Calculated properties

free-standing (10-11) film of 6 cation layers cut from hexagonal (P-3m1) La2O3, Miller indices referred to a 3.9 × 3.9 × 6.1 Å cell, clean surface by one-shot HSE06 on r²SCAN+rVV10 orbitals and geometries (remark: this method missed its lab check; the k-mesh can miss a band edge) → depth of the bulk valence band maximum below the average of the two surface vacuum levels 3.06 eV